DFT results

r2SCAN run on intermetallic Ca5Pd2 (C2/c, #15) finished: plasma energy ħω_p = 2.8 eV, root-mean-square Fermi velocity = 0.38 ×10⁶ m/s, Fermi-level density of states g(EF) summed over spin = 0.63 per eV per atom, total e–ph coupling constant = 0.20, transport e-ph coupling strength (λtr) = 0.19, energy below which phonons contribute 50% of the transport coupling constant λtr = 9.3 meV
r2SCAN run on AlTa4C3 MAX phase finished: plasma frequency along the a axis = 3.7 eV, c-axis plasma frequency = 3.0 eV
r2SCAN run on titanium vanadium carbide Ti3VC4 (Cmmm, #65) finished: plasma frequency along the a axis = 4.5 eV, b-axis plasma energy = 4.9 eV, c-axis plasma frequency = 4.5 eV
r2SCAN run on CuZrGeAs (P4/nmm, #129) finished: plasma energy ħω_p = 3.1 eV, root-mean-square Fermi velocity = 0.70 ×10⁶ m/s, electron–phonon coupling-weighted log-average phonon energy ħω_log = 21 meV, α²F(ω)/ω-weighted RMS phonon energy = 23 meV, λ⟨(ħω)²⟩ = 76 meV², energy below which phonons contribute 50% of the EPC constant λ = 24 meV
PBEsol + SOC run on intermetallic LaPdTl (P-62m, #189) finished: plasma frequency along the a axis = 2.5 eV, c-axis plasma frequency = 3.5 eV
PBEsol + SOC run on intermetallic ThRu (Cmcm, #63) finished: plasma frequency along the a axis = 4.2 eV, b-axis plasma energy = 2.3 eV, c-axis plasma frequency = 4.2 eV
r2SCAN run on C14 Mg2Lu (P63/mmc, #194) finished: plasma frequency along the a axis = 4.0 eV, c-axis plasma frequency = 3.9 eV
r2SCAN run on strontium cobalt boride SrCoB (P4/nmm, #129) finished: plasma energy ħω_p = 1.9 eV, root-mean-square Fermi velocity = 0.39 ×10⁶ m/s, Fermi-level density of states g(EF) summed over spin = 0.17 per eV per atom, total e–ph coupling constant = 0.07, transport e-ph coupling strength (λtr) = 0.07, energy below which phonons contribute 50% of the transport coupling constant λtr = 24 meV